{"formula": "barium aluminum tantalate", "sg": "Fm-3m, No. 225", "xc": "TPSS", "electron effective mass m* [mₑ]": 0.82}
{"formula": "Al1 In2 N5 Y2", "sg": "R-3m, No. 166", "case": "under biaxial strain of +3% in the (0001) plane, other dimensions fixed", "xc": "DFT (PBEsol)", "electron effective mass m* [mₑ]": 0.15}
{"formula": "Mo3 S4 Se4 W1", "sg": "Pm, No. 6", "case": "under biaxial strain of -1% in the (001) plane", "xc": "PBE+D3(BJ)", "remark": "doubtful", "electron effective mass m* [mₑ]": 0.64}
{"formula": "Al1 As3 Ga3 Sb1", "sg": "Pmm2, No. 25", "xc": "r2SCAN+D3(BJ)", "electron effective mass m* [mₑ]": 0.15}
{"formula": "sodium nitrite", "sg": "Imm2, No. 44", "case": "+1.6% [010] uniaxial strain", "xc": "DFT (r2SCAN)", "electron effective mass m* [mₑ]": 2.87}
{"formula": "Ge1 O4 Ti1", "sg": "Pnc2, No. 30", "xc": "vdW-DF-cx", "electron effective mass m* [mₑ]": 1.41}
{"formula": "In1 N3 Sc2", "sg": "P-3m1, No. 164", "case": "lattice fixed to that of Sc2GaN3", "xc": "DFT (r2SCAN)", "electron effective mass m* [mₑ]": 0.53}
{"formula": "ordered WS1.5Te0.5", "sg": "P3m1, No. 156", "case": "-0.5% [1-100] uniaxial strain", "xc": "rev-vdW-DF2", "electron effective mass m* [mₑ]": 0.44}